Task: estimate the r2SCAN+rVV10 result for the reaction Ga-O + H2O → Ga-OH + H-O of one molecule with one Ga-O bond in InGaZnO₄ with an amorphous structure (at one 1.84 Å bond picked as typical, with the attacked Ga bonded to 4 O, and the leaving O to 2 Ga and 1 Zn at angles of 115° and 122° to the bond, in the product) (remark: a learned potential made the glass; other bonds change too; the attacked bond doesn't fully break).
Answer: distance from the attacked Ga to the leaving O 2.02 Å, distance from the attacked Ga to the molecule's O 1.99 Å, distance from the molecule's O to the transferred H 2.50 Å and distance from the leaving O to the transferred H 1.00 Å